Calculated properties

According to r2SCAN-D4/SMD//B3LYP-D4, Si-N bond scission by aqueous H3PO4 in Si(NH2)2(OH)-NHSiH3 (a model cluster for Si3N4) (microsolvated by 4 extra waters, 1 mol/L etchant, associative route) (remark: this method missed its lab check) has a Gibbs free energy change from the separated reactants to the fourth intermediate (an adduct) at 25 °C of -49.1 kJ/mol, a free energy of TS5 (2 H transfers) relative to isolated reactants at 25 °C of -44.1 kJ/mol, a free-energy difference at 25 °C (fifth intermediate, an adduct, minus separated reactants) of -80.4 kJ/mol, a free energy of the sixth transition state (Si-N bond breaking) relative to the isolated reactants at 25 °C of -56.4 kJ/mol and a relative free energy of the product complex (PC) at 25 °C, with the sum of the isolated reactants set to zero of -109.5 kJ/mol.
At the r²SCAN level, gold at a Σ = 17 (410)[001] symmetrical tilt boundary in an fcc copper bicrystal (solute on the Cu site 2.2 Å away from the interface plane, boundary area of 0.79 nm² per solute atom) (remark: this method missed its lab check) shows a solute segregation energy, referenced to a substitutional site in bulk Cu (negative values favour segregation) of -0.21 eV.
According to PBEsol on HSE06 geometries, Au substituting for Si (Au_Si) in zinc-blende Si0.5Ge0.5 in F-43m (an ordered alloy, charge 0, spin 1/2, about Cs symmetry, nucleus: Ge with 3 Si at 2.35 to 2.39 Å and 1 Au at 2.43 Å, 4.06 Å from the atom with the most spin) (remark: not the lowest state that a search found; the ground state is unsure; sensitive to the k-mesh) has an atomic spin population (Voronoi partitioning) of 0.021 electrons.
According to r²SCAN, the Ti-B pair (Ti on Mo's site and interstitial B) in Mo in Im-3m (108-site supercell, 1.98 Å apart, sharing 4 host neighbours, B beside 5 Mo) has a minimum B-Mo distance of 1.98 Å.
According to PBEsol on r2SCAN geometries, a single Ag interstitial in amorphous SiOₓ, x = 1.5 (net charge 0, mean of per-cell minimum-energy sites) (remark: not checked against measurements; the glass is a bond-switching model; charge or spin leaves the guest in some cells) has an incorporation energy with respect to bulk Ag of 2.29 eV and a formation energy with μ_Ag set to the energy of an isolated Ag atom of -0.80 eV.
According to RPBE//rev-vdW-DF2, the reaction Ir(CH2CHCHCH2)(Cp)* → Ir(CH2CHCCH2)(Cp)* + H* on Ir(211) precovered with 7.7 NH per nm² (in-plane cell area 1.82 nm²) (remark: the barrier may be too high, as the path starts above the reactants' lowest state; the reactant is unbound in this method, so this means little) has a forward activation barrier from the adsorbed reactant of 1.09 eV.
At the ωB97M-V/SMD//B3LYP-D4 level, scission of the Hf–O linkage in Hf(OH)3–OZr(OH)3 (cluster representing doped or mixed HfO2) by HF in the presence of H3O⁺ in water (microsolvated by 3 additional H2O, c(preassociated etchant) = 1 mol/L, entering ligand first adds to the metal center) (remark: this method missed its lab check; the change with temperature is unreliable; the metal has fewer neighbors than in many solids, so may react far more easily than its film; the metal may hold too few waters; ωB97M-V's barriers on metals are below measured ones; forms with a further bridge, which can be much lower, were left out) shows a Gibbs free energy of activation ΔG‡ at 80 °C for the greatest climb from the reactants or any previously reached minimum of 56.5 kJ/mol and a log10 of the reaction rate per bond in 1/s from the Eyring equation at 80 °C with the preassociated etchant complex at 1 M of 4.5.
According to DD-PBE0 on HSE06 geometries, the La–vacancy complex (La_Zr–v_O) in zirconium silicate (ZrSiO4) in I4_1/amd (charge +2, spin 1/2, about C1 symmetry, nucleus: Zr with 8 O at 2.05 to 2.31 Å, 2.12 Å from the atom with the most spin) (remark: the defect's images may have set the spin's place; the isotropic part lacks core polarization) has a Zr-91 spin-dipolar hyperfine constant A_dip (A∥ = A_iso + 2A_dip) of 0.47 MHz.
At the LDA level, ZrO2:(Al,H) in the polar Pca2₁ phase, 3.12% cation-site Al and 1.56% anion-site H (at zero stress, single quasirandom Zr31AlO63H supercell without domain walls, tensor axes: 1 long axis, 3 along P (P = 0 in fluorite)) (remark: not checked against measurements) shows a piezoelectric strain coefficient d33 of -4.1 pm/V, a piezoelectric strain coefficient d31 of -0.8 pm/V, a piezoelectric strain coefficient d32 of -2.9 pm/V, a piezoelectric strain coefficient d15 of -2.1 pm/V, a piezoelectric strain coefficient d24 of 9.3 pm/V and a d33,f piezo coefficient of a clamped thin film (c-axis direction) of -5.37 pm/V.
At the r2SCAN+rVV10 level, Sr-Si codoped zincblende AlN with 8.33% and 8.33% of the cations replaced, respectively (σ = 0, single SQS configuration, Al40Sr4Si4N48) shows an average Bader charge of Al of 2.48 e, an average Bader charge of Si of 3.11 e, an average Bader charge of Sr of 1.40 e and an average Bader charge of N of -2.45 e.
According to HSE06, Be substituting for Al (Be_Al) in alpha-alumina (charge +2, spin 3/2, about C3 symmetry, nucleus: Al with 6 O at 1.85 to 1.97 Å, 3.41 Å from the atom with the most spin, mean of 3 alike) (remark: the isotropic part lacks core polarization) has an aluminum-27 A-tensor principal value closest to zero of -1.22 MHz, an intermediate-magnitude principal value of the ²⁷Al hyperfine tensor of -1.77 MHz and a principal ²⁷Al hyperfine coupling of largest magnitude of -1.91 MHz.
At the r²SCAN level, Pt substituting for Zn (Pt_Zn) in ordered Mg0.25Zn0.75Se in P-43m (alloy with ordered site occupancies) shows a nearest-neighbour Pt–Se distance, charge state 0 of 2.49 Å, a Pt off-site displacement, q = 0 of 0.27 Å, a nearest-neighbour Pt–Se distance, charge state -1 of 2.44 Å, a Pt off-site displacement, q = -1 of 0.76 Å, a nearest-neighbour Pt–Se distance, charge state -2 of 2.43 Å and a Pt off-site displacement, q = -2 of 1.06 Å.
At the HSE06 level, H_i near the HfO2/SiO2/Si0.75Ge0.25(001) interface (Si0.75Ge0.25 strained to Si) (0.6 Å into the Si0.75Ge0.25 from interface 1, the upper (001) face of Si0.75Ge0.25 against SiO2, bonded to 2 Si at charge +1, bonded to 1 Si at charge -1) (remark: one site in one model; its rebonding leaves an atom further out short of a bond; this method missed its lab check; includes rebonding) shows a 1D configuration coordinate offset ΔQ, charge states +1/-1 of 7.4 amu^½ Å.
At the r2SCAN ΔSCF on r2SCAN+rVV10 geometries level, a C atom (in C2H5; bonded to 2 H and C, and to Pd of the surface; one of 2 alike) of reacted AlEt3 (split into C2H5Al (on Pd) and 2 × C2H5 (on Pd)) on bare Pd(111) surface (θ = 0.95 nm⁻²) (remark: its lab check passed, but had no case like this; other products may be lower) shows a C 1s core-level binding energy (CLBE, Fermi-level reference, aligned to one measured peak) of 283.18 eV.
At the binary-encounter-Bethe (BEB) theory on G0W0 levels//ωB97X-D3(BJ) level, gaseous FeCl (name: iron monochloride) (remark: not checked against measurements; a ground state's spin is unsure) shows an electron-impact ionisation rate coefficient for Maxwellian electrons at kT = 2 eV of 4.2e-16 m³/s, an electron-impact ionisation rate coefficient for Maxwellian electrons at kT = 3 eV of 2.7e-15 m³/s, an electron-impact ionisation rate coefficient for Maxwellian electrons at kT = 5 eV of 1.4e-14 m³/s and an electron-impact ionisation rate coefficient for Maxwellian electrons at kT = 10 eV of 6.2e-14 m³/s.
At the BEEF-vdW + harmonic transition-state theory on rescaled rev-vdW-DF2 geometries and vibrations level, inward diffusion of O at the Sc-terminated ScSi(010) surface (axes c < a < b, the most weakly bound atom of an adsorbed layer of 5.2 O atoms/nm² (3 per cell), with the others left on the surface, from its most stable site on the surface to that up to 2.15 Å deep) (remark: not checked against measurements) shows a log10 of the rate coefficient in 1/s at 200 °C of 1.2, a log10 of the rate coefficient in 1/s at 300 °C of 3.3 and a log10 of the rate coefficient in 1/s at 400 °C of 4.7.
According to RPBE at r2SCAN's lattice, the Cu–Si complex (Cu_Zn–Si_Zn) in zinc oxide (ZnO) (charge +2, C1 symmetry, local vibrational mode: the 2nd highest of 4) (remark: its lab check passed, but had no case like this) has a harmonic frequency of 813 cm⁻¹.
According to ωB97M-V//ωB97X-D3(BJ), gaseous Cr(CO)4(SMe2) (name: tetracarbonyl(dimethyl sulfide)chromium) (remark: not checked against measurements; far from the other functionals; the double hybrid and the other functionals disagree; a ground state's spin is unsure) has an adiabatic ionization energy of 6.63 eV.
At the r2SCAN on HSE06 geometries level, W on Hf's site next to interstitial O in monoclinic HfO2 in P21/c (charge +1, spin 1/2, about C1 symmetry, nucleus: O with 3 Hf at 2.05 to 2.11 Å, 4.35 Å from the atom with the most spin) (remark: this charge is never the stable one) shows an atomic spin population (Voronoi partitioning) of 0.020 electrons.
At the HSE06 level, the vacancy–H complex (v_In–H_i) in IGZO (InGaZnO4) in P2/m (cation-ordered model, 6-fold O-coordinated In site, mean neighbour distance 2.19 Å, spin moment 1 μB at charge -1 and 0 μB at charge -2) (remark: from an extrapolated curve; such values missed their lab check) shows a lattice relaxation energy in charge state -1, starting from the relaxed structure of charge state -2 of 1.02 eV and a Huang–Rhys factor for lattice relaxation after the charge-state change -2 → -1, evaluated in charge state -1 of 32.
At the r²SCAN level, an O atom (neighbours Ga at 1.84 Å (which has 4 O), Zn at 1.91 Å (3 O), Zn at 1.99 Å (4 O); 3.03 Å from the defect) at an O vacancy (charge +2; the missing O was bonded to 1 Ga and 3 Zn; nearest metals Zn at 2.3 Å, Zn at 2.4 Å, Zn at 2.5 Å, Ga at 3.1 Å and Zn at 3.4 Å) in amorphous Ga-Zn mixed oxide with a molar Ga-to-Zn ratio of 1:5 (remark: not checked against measurements; a learned potential made the glass; includes a lasting rearrangement of the glass; without the cell's charged background, about 0.2 eV higher per unit of positive charge; with the core hole its sign may differ) shows an O 1s XPS binding energy shift (initial-state approximation) referenced to the mean of all O sites in the defect-free film of 0.53 eV and an initial-state contribution to the O 1s binding energy shift, referenced to the same atom with no defect present of 0.85 eV.
According to r2SCAN ΔSCF, the Al–vacancy complex (Al_B–v_N) in h-boron nitride (at the measured lattice, charge +1, atom: Al with 3 N at 1.77 to 2.14 Å, part of the defect) (remark: such values missed their lab check, which had only other elements) has an Al 2p core-level shift with respect to Al_B in the 0 charge state of 1.84 eV, an initial-state contribution to the Al 2p core-level shift relative to substitutional Al on the B site in charge state 0 of 2.14 eV and an Al 2p XPS shift due to final-state effects (referenced to aluminum substituting for boron in the 0 charge state) of -0.30 eV.
According to transition-state theory on r2SCAN+rVV10, the reaction Si-N + HCl → Si-Cl + H-N of one molecule with one Si-N bond in silicon-rich amorphous SiN:H containing 13 at.% hydrogen (modeled as Si52N56H16) (one scissile bond of 1.76 Å, chosen for a low-energy TS, Si under attack linked to 3 N and 1 Si, leaving-group N linked to 3 Si at 106° and 117° to the scissile bond) (remark: not checked against measurements; the glass is a bond-switching model; may be several orders of magnitude too high; the highest of 2 saddles; the attacked bond doesn't fully break; no tunnelling or back reaction) has a log10 of the reaction rate constant k in s⁻¹ at 25 °C, starting from the molecular precursor state beside the bond of 8.9 and a base-10 logarithm of the per-bond reaction rate in s⁻¹ under equilibrium with the gas phase (p = 1 bar, T = 25 °C) of 8.3.
According to RPBE ΔSCF on r2SCAN+rVV10 geometries, a Cl atom (bonded to Ta, and to W of the surface; one of 2 alike) of intact adsorbed TaCl5 on bare W(110) surface (θ = 0.88 nm⁻²) (remark: its lab check passed, but had no case like this; partly dissociated, with a bond stretched by over 18%; at best metastable, as a reacted form is lower) has a Cl 2p3/2 core-level binding energy (CLBE, Fermi-level reference, aligned to one measured peak) of 199.26 eV.
According to PBE0-D3(BJ)/SMD//B3LYP-D4, the aqueous cleavage of the In-N bond of [In(OH)3-NH2]⁻ (a cluster model of InN in an alkali) by HF2⁻ (3 further explicit waters, etchant at 1 mol/L, a path on which the metal first binds the new group) (remark: this method missed its lab check; continuum solvation is poor at so high a charge; another path, with a much lower barrier, may be taken instead; the metal has fewer neighbors than in many solids, so may react far more easily than its film; the metal may hold too few waters; ωB97M-V's barriers on metals are below measured ones) has a Gibbs free energy of activation ΔG‡ at 25 °C for the greatest climb from the reactants or any previously reached minimum of 35.4 kJ/mol and a log10 of the per-bond transition state theory rate in s⁻¹ at 25 °C in 1 M etchant of 6.6.
According to BEEF-vdW on rev-vdW-DF2 geometries, an ordered monolayer of C6H6O (R-OH → RO* + H*, R = phenyl, H* on a surface anion) on unmodified AlN (10-10) surface (remark: this kind of calculation missed its lab check) has a molecular areal density of lowest energy per molecule (candidates 2.59, 3.24 and 4.32) of 3.24 molecules/nm².
According to LAK on r2SCAN geometries, an O atom (bonded to 2 Ga and 1 Zn; 3.89 Å from the defect) at an O vacancy (charge +2; the missing O was bonded to 2 Ga and 1 Zn; nearest metals Zn at 2.0 Å, Ga at 2.4 Å, Ga at 3.0 Å, Zn at 3.5 Å and In at 3.6 Å) in amorphous In-Ga-Zn oxide (In:Ga:Zn = 1:4:1) (remark: such values missed their lab check; a learned potential made the glass) has a ¹⁷O quadrupolar coupling constant C_Q of 5.36 MHz.
At the optB88-vdW//rev-vdW-DF2 level, the reaction Ru(tmm)(CO)2* → Ru(tmm)(CO)* + CO* on Al/Ru-terminated RuAl(110) (tmm: trimethylenemethane) (remark: the same calculation in rev-vdW-DF2 missed its lab check) shows a forward activation barrier from the adsorbed reactant of 0.22 eV.
According to HSE06 on r2SCAN+rVV10 geometries, Pca2₁ HfO2 with 12.5% La on cation sites, compensated by vacancies on 3.12% of O sites ((001) film, ε_xx = ε_yy = +2%, single SQS cell (Hf28La4O62)) (remark: not checked against measurements; the polar phase is strongly distorted) has a calculated band gap E_g (counting any defect levels) of 5.39 eV.
At the RPBE//rev-vdW-DF2 level, the reaction CH2CH* → CH2* + CH* on Al-terminated D023-ZrAl3(110) (remark: not checked against measurements) shows a reaction energy with each species adsorbed separately of -0.30 eV.
At the RPBE//rev-vdW-DF2 level, CN/θ-CuAl2(101) (Al/Cu-terminated) (in-plane cell area 1.41 nm²) (remark: not checked against measurements; the surface itself rearranges; lies above a mixture of thinner and denser layers in rev-vdW-DF2) shows an average formation energy per adsorbate at a coverage of 2.8 nm⁻², relative to gas-phase CH4, NH3 and H2 of 2.79 eV.
According to optB88-vdW on rev-vdW-DF2 geometries, an ordered monolayer of the phosphonic acid C11H25O4P (R-PO(OH)2 → RPO3H* + ½ H2, R = 11-hydroxyundecyl) on clean silver (111) surface (3.97 molecules/nm², 2 per cell) (remark: not checked against measurements) has a per-molecule reaction energy ΔE_r (from the uncoated surface and gaseous reactant, ΔE_r < 0 favorable) of -2.57 eV.